{"compound": "elementary step N2O* + * → NO* + N* on Ru(0001)", "method": "r²SCAN+rVV10//rev-vdW-DF2", "remark": "not checked against measurements", "reaction energy at infinite separation of the adsorbed species [eV]": -2.24}
{"compound": "diamond cubic elemental silicon", "system": "H at an interstitial site paired with the vacancy, charge 0, spin 1/2, about Cs symmetry, nucleus: Si with 4 Si at 2.36 Å, 5.9 Å from the atom with the most spin, mean of 2 alike", "method": "DD-PBE0 on HSE06 geometries", "integrated spin magnetization in the atom's Voronoi volume [electrons]": 0.017}
{"compound": "LaPt", "space_group": "Cmcm, orthorhombic", "method": "r2SCAN", "remark": "not checked against measurements", "S_F,open/S_F,total [%]": 98, "fraction of the total Fermi surface area in closed electron pockets [%]": 2}
{"compound": "amorphous In-Ga oxide (In:Ga = 1:2)", "system": "O atom (bonded to 3 Ga; 2.33 Å from the defect) at an O vacancy holding two H (charge +2; as one H on metal and a hydroxyl; the missing O was bonded to 4 Ga; nearest metals Ga at 1.8 Å, Ga at 2.0 Å, Ga at 2.2 Å, Ga at 2.2 Å and Ga at 3.3 Å)", "method": "HSE06 on r²SCAN geometries", "remark": "such values missed their lab check; a learned potential made the glass", "C_Q(¹⁷O) [MHz]": 6.95}
{"compound": "zinc blende AlN with Ca on 12.5% of the cation sites and Si on 12.5% of the cation sites", "system": "stress-free, one quasi-random Al36Ca6Si6N48 cell", "method": "LDA", "remark": "the same calculation in HSE06 missed its lab check", "calculated band gap (counting any defect levels) [eV]": 2.12}
{"compound": "free pair of neutral scandium and tin atoms", "system": "zero of energy at infinitely separated atoms, lowest electronic state obtained", "method": "scalar-relativistic CCSD(T)", "remark": "not checked against measurements", "interaction energy at a separation of 1.3 Å [eV]": 50.84, "interaction energy at a separation of 1.4 Å [eV]": 34.33, "interaction energy at a separation of 1.5 Å [eV]": 22.86, "interaction energy at a separation of 1.6 Å [eV]": 15.14, "interaction energy at a separation of 1.8 Å [eV]": 6.310, "interaction energy at a separation of 2 Å [eV]": 2.151}
{"compound": "tetragonal SnO2 (P42/mnm) with 4.17% of the Sn atoms replaced by Hf (1.1×10²¹ cm⁻³)", "system": "without spin-orbit coupling, periodic arrangement of neutral dopant atoms, undoped bulk r2SCAN cell dimensions", "method": "LAK on r²SCAN geometries", "remark": "not checked against measurements", "host-band free-carrier count per dopant": 0.00}
{"compound": "H at an interstitial site in amorphous In-Ga-Zn oxide (In:Ga:Zn = 3:1:2 at. ratio)", "system": "charge +1, hydroxyl O bonded to In at 2.08 and 2.13 Å and Zn at 2.15 Å, next O at 1.62 Å from H", "method": "r2SCAN", "remark": "a learned potential made the glass; this method's wavenumbers just missed their lab check", "harmonic O–H bond-stretching wavenumber [1/cm]": 2920, "O-H bond length [angstrom]": 1.005, "H Bader charge [e]": 0.63}
{"compound": "the gas-phase dissociation ZrCl4(NMe3) → ZrCl3(NMe3) + Cl", "method": "PBE0-D3(BJ)//ωB97X-D3(BJ)", "remark": "not checked against measurements", "BDE at 0 K [eV]": 4.63}
{"compound": "a-Al2O3 with an OH site density of 7.2 sites/nm²", "system": "reaction SiMe2(NMe2)2 → SiMe2(NMe2)* + NMe2* (SiMe2(NMe2)2 = bis(dimethylamino)dimethylsilane), 1.11 nm² supercell", "method": "optB88-vdW//r²SCAN+rVV10", "remark": "r2SCAN+rVV10 missed its lab check on barriers; one patch of a glass that a learned potential made; other bonds change too; the saddle covers only part of the step; the slab has a lower form", "transition-state energy relative to the adsorbed state [eV]": 1.80, "ΔE‡ relative to the separated reactants [eV]": 0.23}
{"compound": "atomic N adsorbate on the NiSi (111) facet terminated by both Ni and Si", "system": "axes b < a < c, 1.3 N atoms/nm², most stable site", "method": "rev-vdW-DF2", "remark": "this method missed its lab check on pure metals", "energy change on dissociating gaseous NH3 into one N adatom and 3/2 H2(g) (negative if energy is released) [eV]": 0.13}
{"compound": "the gas-phase dissociation SnF4(C2H4)⁺ (in loosely held pieces) → SnF4 + C2H4⁺", "method": "ωB97M-V//ωB97X-D3(BJ)", "remark": "not checked against measurements", "fragmentation energy at 0 K [eV]": 0.39}